Calculated properties

crystal	space group	case	method	remark	magnetic moment per atom [μ_B/atom]
trigonal CaMnF₆	#149	-	PBEsol+U	-	0.4
monoclinic Pt₂FeNi₂Si₂	#12	magnetic configuration: parallel	HSE06 hybrid DFT	doubtful: the cells may be in different spin or electronic states, so their differences needn't come from the stated change	0.5
rhombohedral Ti₃VCrN₅	#160	-	AM05	-	0.2
orthorhombic Gd₃AsO₇	#20	-	HSE06 hybrid DFT	-	1.9